First-principles data

When Se substituting for Cl in rock-salt KCl (space group Fm-3m) (1 in 16) is calculated with DFT (PBEsol), the a is 6.247 angstrom, the mean distance between the dopant and its 6 nearest neighbours is 3.211 angstrom and the change in cell volume per atom is 1.464 %.

When a sheet of TiCl3 is calculated with DFT (PBE), the a is 6.135 angstrom and the thickness between the outermost atoms is 2.804 angstrom.

We ran DFT (PBE) on WC-type HfS (space group P-6m2, no. 187) and found that its a is 3.392 angstrom, its c-axis lattice parameter is 3.447 angstrom, its calculated density is 10.18 g/cm^3, its average distance from each atom to its closest neighbor is 2.609 angstrom and its average distance from Hf to its 6 nearest neighbors is 2.609 angstrom. Measurements on HfS (P-6m2) find a = 3.375, c = 3.435 Å (hexagonal).

We ran DFT (PBEsol) on Te-site I (site 4 of 4) in Te<sub>4</sub>Se<sub>5</sub> (space group P1, no. 1) (x_I = 6.25%) and found that its a is 6.895 angstrom, its b is 6.915 angstrom, its c-axis lattice parameter is 6.968 angstrom, its mean distance between the dopant and its 2 nearest neighbours is 2.914 angstrom and its change in cell volume per atom is 1.212 %.

When Ga-site Ti in InGaZnO<sub>4</sub> (space group R3m, no. 160) (site fraction 1/4) is calculated with DFT (PBE), the a is 3.384 angstrom, the c-axis lattice parameter is 26.27 angstrom, the mean distance between the dopant and its 5 nearest neighbours is 1.932 angstrom and the change in cell volume per atom is 1.853 %.

We ran DFT (PBE) on CuCd<sub>2</sub>GaSe<sub>4</sub> (space group I-42m, no. 121) and found that its a is 5.910 angstrom and its c-axis lattice parameter is 11.93 angstrom.

We ran DFT (PBEsol) on Cu-site Ag in Cu<sub>2</sub>In<sub>2</sub>SeS<sub>3</sub> (space group C2, no. 5) (site fraction 1/8) and found that its a is 12.55 angstrom, its b is 5.580 angstrom, its c-axis lattice parameter is 5.583 angstrom, its mean distance between the dopant and its 4 nearest neighbours is 2.506 angstrom and its change in cell volume per atom is 1.684 %.

We ran DFT (PBEsol) on SiO<sub>2</sub> (space group Ima2, no. 46) and found that its a is 9.882 angstrom, its b is 8.568 angstrom and its c-axis lattice parameter is 5.122 angstrom.

We ran DFT (PBEsol) on a (110) slab of LiI (with a thickness of about 10 Å) and found that its a is 4.174 angstrom, its b is 5.902 angstrom, its average distance from each atom to its closest neighbor is 2.834 angstrom and its thickness between the outermost atoms is 8.481 angstrom.

When Au (space group Im-3m) is calculated with DFT (PBE), the a is 3.298 angstrom, the calculated density is 18.23 g/cm^3, the average distance from each atom to its closest neighbor is 2.857 angstrom and the minimum nearest-neighbour distance is 2.857 angstrom. When Au (fc cubic, Fm-3m) is measured, the density is 19.3 g/cm³ (293 K).

We ran DFT (PBEsol) on rock-salt RbCl (space group Fm-3m) and found that its a is 6.544 angstrom, its calculated density is 2.866 g/cm^3, its average distance from each atom to its closest neighbor is 3.272 angstrom and its minimum nearest-neighbour distance is 3.272 angstrom. As measured, it has a = 6.58 Å and a density of 2.8 g/cm³ (cubic, 298 K).

When TaWSe<sub>2</sub>Te<sub>2</sub> (space group P3m1, no. 156) is calculated with rev-vdW-DF2, the a is 3.488 angstrom and the c-axis lattice parameter is 13.54 angstrom.

When Fe3GaO6 (space group R3) is calculated with DFT (PBE), the a is 5.048 angstrom and the c-axis lattice parameter is 13.82 angstrom.

When Zn-site Al in MgZnO<sub>2</sub> (space group P3m1, no. 156) (site fraction 1/9) is calculated with DFT (PBEsol), the a is 3.265 angstrom, the c-axis lattice parameter is 5.144 angstrom, the mean distance between the dopant and its 4 nearest neighbours is 1.805 angstrom and the change in cell volume per atom is 0.123 %.

When CaCu5-type LaNi<sub>5</sub> is calculated with DFT (PBE), the a is 5.001 angstrom and the c-axis lattice parameter is 3.984 angstrom. When LaNi5 (P6/mmm) is measured, a = 5.01 Å (after hydrogenation-dehydrogenation cycling).

We ran DFT (PBEsol) on N-site C (next to 2 Mo and 4 Nb) in NbMoN<sub>2</sub> (space group Pmm2, no. 25) (x_C = 6.25%) and found that its a is 2.829 angstrom, its b is 2.894 angstrom, its c-axis lattice parameter is 5.013 angstrom, its mean distance between the dopant and its 6 nearest neighbours is 2.193 angstrom and its change in cell volume per atom is 0.214 %.